First-principles data

compound & symmetry & system & method & remark & result \\
\hline
amorphous In-Zn oxide (In:Zn = 2:1) & - & O atom (bonded to 2 In and 2 Zn at 1.97 to 2.35 Å), defect-free, quenched sample 5 & r²SCAN & such values missed their lab check; a learned potential made the glass & quadrupole coupling C_Q of ¹⁷O 4.28 MHz; field-gradient asymmetry η 0.60 \\
the gas-phase ligand exchange InH2F + BH3 → InH3 + BH2F & - & - & collision theory for hard spheres 5 Å across & not checked against measurements; no saddle was found, and the real rate may be far lower & log10 of an upper bound on the rate constant in cm³ molecule⁻¹ s⁻¹ (100 °C, high-pressure limit) -9.2; log10 of an upper bound on the rate constant in cm³ molecule⁻¹ s⁻¹ (200 °C, high-pressure limit) -9.2; log10 of an upper bound on the rate constant in cm³ molecule⁻¹ s⁻¹ (300 °C, high-pressure limit) -9.1; log10 of an upper bound on the rate constant in cm³ molecule⁻¹ s⁻¹ (400 °C, high-pressure limit) -9.1 \\
outward diffusion of O at the Al/Ir-terminated IrAl(110) surface & - & the most weakly bound atom of an adsorbed layer of 9.8 O atoms/nm² (5 per cell), with the others left on the surface, from its most stable site 2.15 to 4.3 Å deep to that up to 2.15 Å deep & rev-vdW-DF2 & not checked against measurements; a whole plane shifted sideways, so it may depend on the slab's size; metastable, as a structure with a displaced host atom lies lower; a lower minimum on the inner side makes the barrier from there higher; the saddle leads to a state with a displaced host atom; not the effective barrier, as the route passes a lower minimum that would trap the atom & energy of the saddle point relative to the starting site (without zero-point energy) 0.73 eV \\
Ni2Al3 & P-3m1 & Si-for-Al substitution (Si(Al)), most favorable crystallographically distinct site, rich conditions limited only by the pure elements or spontaneous vacancies, no other intermetallics or compounds included & r²SCAN & not checked against measurements & solution energy (Ni-rich, Si from bulk Si) -0.98 eV; solution energy (Al-rich, Si from bulk Si) 0.08 eV \\
the aqueous reaction HCl + GeF3(NH2) → NH3 + GeF3Cl & - & undissociated molecules at 1 mol/L in pure water, no explicit solvent & DLPNO-CCSD(T)/CBS//B3LYP-D4 plus ωB97M-V/SMD solvation & checked against only a few measurements & Gibbs energy of reaction at 25 °C -9.7 kJ/mol \\
AlN(10-10), with one OH on each top Al and one H on each top N & - & surface O atom (bonded to Al, and to W of the adsorbate; level with the adsorbate-free surface's top heavy atom) beside the adsorbed product of the step O-H* + WF6 → O-WF5* + HF, coverage 1.08 per nm² & PBEsol ΔSCF on r2SCAN+rVV10 geometries & its lab check passed, but had no case like this; the surface is metastable, as it has a lower form; the product may have lower forms & core-level O 1s binding energy (from the vacuum level of the adsorbate-free surface, calibrated to one measured line) 536.96 eV \\
reaction Si(OH)3-OSiH3 + HF + H3PO4 (aq, Si-O cleavage, SiO2 cluster model) & - & explicit solvation by 3 extra waters, 1 molar etchant in preassociated form, associative channel & ωB97M-V/SMD//B3LYP-D4 & this method missed its lab check & Gibbs energy of the second intermediate relative to the separated reactants (adduct, 25 °C) 28.4 kJ/mol \\
amorphous HfO2 with 6.7 F per nm² & - & surface Hf atom (bonded to 5 F and 2 O; 1.7 Å below the adsorbate-free surface's top heavy atom) beside reacted XeF2 (split into Xe (with no bond to the surface) and 2 × F (on Hf)), coverage 0.84 per nm² & r2SCAN ΔSCF on r2SCAN+rVV10 geometries & its lab check passed, but had no case like this; one small patch, and a learned potential made the glass; the surface is metastable, as it has a lower form; its calibration, in a metal, may not carry over; other products may be lower; less sure for a transition metal in a compound & core-level Hf 4f7/2 binding energy (from the vacuum level of the adsorbate-free surface, calibrated to one measured line) 24.02 eV \\
gaseous VCl3(NEt2) & - & name: trichloro(diethylamido)vanadium & ωB97M-V//ωB97X-D3(BJ) & spin-contaminated & V 3d share of the orbital emptied by vertical ionization 75 %; Cl 3p share of the orbital emptied by vertical ionization 20 %; root-mean-square radius of the orbital emptied by vertical ionization 1.3 Å \\
tantalum(III) nitride (TaN) & P-6m2 & one Ar atom captured by the N monovacancy, Ar adjacent to 6 Ta and 8 N & r2SCAN+rVV10 on rescaled r2SCAN geometries & not checked against measurements; the small cell strains the interstitial, raising its energy; a lower, broken-up form of the interstitial isn't counted & binding energy of interstitial Ar to the vacancy (positive if they attract, without zero-point energy) 7.89 eV; binding energy of interstitial Ar to the vacancy (positive if they attract, with zero-point energy from r2SCAN) 7.89 eV \\
bare W(110) & - & surface W atom (bonded to 10 W, and to I of the adsorbate; level with the adsorbate-free surface's top heavy atom; one of 2 alike) beside intact adsorbed EtI, coverage 0.88 per nm² & r2SCAN+rVV10 & at best metastable, as a reacted form is lower & shortest bond length W-W 2.71 Å; longest bond length W-W 3.19 Å; bond length W-I (to the adsorbate) 2.81 Å \\
gaseous Cr(CO)5(OH2) & - & name: aquapentacarbonylchromium & G0W0@ωB97X-D3(BJ)//ωB97X-D3(BJ) & not checked against measurements & binding energy of occupied level 13 (counted from the highest, with levels of like energy grouped) 19.2 eV; binding energy of occupied level 14 (counted from the highest, with levels of like energy grouped) 20.4 eV; binding energy of occupied level 15 (counted from the highest, with levels of like energy grouped) 33.8 eV; binding energy of occupied level 16 (counted from the highest, with levels of like energy grouped) 34.4 eV \\
zircon-type hafnium(IV) silicate & - & Si on the Hf site (Si(Hf)), total magnetic moment 1 μB for q = -1 and 0 μB for q = -2 & HSE06 & - & mass-weighted displacement ΔQ between the charge states (-1/-2) 2.45 amu^½ Å; largest displacement of an atom between the charge states (-1/-2) 0.22 Å \\
indium monophosphide (InP) & - & Ga-for-P substitution (Ga(P)), charge +3, spin 1/2, about Cs symmetry, nucleus: In with 3 P at 2.51 to 2.56 Å and 1 Ga at 2.78 Å, 2.78 Å from the atom with the most spin, mean of 2 alike & HSE06 & this charge is never the stable one; the isotropic part lacks core polarization & principal ¹¹⁵In hyperfine value (smallest in size) 189 MHz; principal ¹¹⁵In hyperfine value (middle in size) 194 MHz; principal ¹¹⁵In hyperfine value (largest in size) 391 MHz \\
4H-SiC & P63mc & Si on C's site next to vanadium (V, which isn't a vacancy) on Si's site, 4H polytype, charge 0, spin 1/2, on the quasi-cubic site of C and the quasi-cubic site of Si, about C1 symmetry, nucleus: Si with 3 C at 1.88 to 1.89 Å and 1 Si at 2.19 Å, 3.77 Å from the atom with the most spin & r2SCAN on HSE06 geometries & the isotropic part lacks core polarization & isotropic ²⁹Si hyperfine coupling a -21.7 MHz; axial ²⁹Si hyperfine coupling b (A∥ = a + 2b) -1.83 MHz \\
α-cristobalite SiO2(101) with 4.9 single silanols per nm² & - & band of the antisymmetric C-H stretch of CH3 bonded to N (the lower in wavenumber of 2 such; 5 modes per cell) at the reacting site after the step La-O-H* + Hf(NMe2)4 → La-O-Hf(NMe2)3* + HNMe2 (earlier: LaCp3 binds at O-H and loses Cp as CpH, then H2O replaces the grafted group's Cp with OH, releasing CpH (twice)), 1.6 nm² cell & PBEsol & not checked against measurements; another conformer than in r2SCAN+rVV10; other bonds also changed, which the equation doesn't show; the product may have lower forms & infrared intensity (per cell, field normal to the surface) 27 km/mol \\